First-principles data

We ran HSE06 on orthorhombic Sb2Se4Sr (space group Cmcm) and found that its calculated min. direct gap is 0.46 eV, its calculated band-gap energy (incl. SOC) is 0.29 eV and its calculated direct gap Eg,dir with spin-orbit coupling included is 0.29 eV.